Calculated properties

Calculations on tetragonal CsO2 (I4/mmm, No. 139) (at 0.5 GPa) with GGA-PBE yield a resistivity–mean free path product in the basal plane of 24.39 10⁻¹⁶ Ω m² and a ρλ along the c-axis of 8.512 10⁻¹⁶ Ω m².
Calculations on CuAl3 (I4/mmm, No. 139) (on the lattice of AgAl3) with GGA-PBEsol yield a resistivity–mean free path product in the basal plane of 6.313 10⁻¹⁶ Ω m² and a ρλ along the c-axis of 6.990 10⁻¹⁶ Ω m².
With GGA-PBEsol, we obtain for RuCu (P-6m2, No. 187) a resistivity–mean free path product in the basal plane of 4.136 10⁻¹⁶ Ω m² and a ρλ along the c-axis of 5.863 10⁻¹⁶ Ω m².
With GGA-PBE, we obtain for TaRhCo2 (P4/mmm, No. 123) a resistivity–mean free path product in the basal plane of 10.21 10⁻¹⁶ Ω m² and a ρλ along the c-axis of 9.539 10⁻¹⁶ Ω m².
Calculations on L10 ZnPt (P4/mmm, No. 123) with GGA-PBE yield a resistivity–mean free path product in the basal plane of 12.90 10⁻¹⁶ Ω m² and a ρλ along the c-axis of 8.115 10⁻¹⁶ Ω m².
Calculations on NiAs-type AuSn with GGA-PBEsol yield a resistivity–mean free path product in the basal plane of 10.43 10⁻¹⁶ Ω m² and a ρλ along the c-axis of 11.99 10⁻¹⁶ Ω m².
With GGA-PBE, we obtain for tetragonal LaC2 (I4/mmm, No. 139) a resistivity–mean free path product in the basal plane of 14.59 10⁻¹⁶ Ω m² and a ρλ along the c-axis of 9.770 10⁻¹⁶ Ω m².
Calculations on PdTe2 (P-3m1) (at 3 GPa) with GGA-PBE yield a resistivity–mean free path product in the basal plane of 12.08 10⁻¹⁶ Ω m² and a ρλ along the c-axis of 13.33 10⁻¹⁶ Ω m².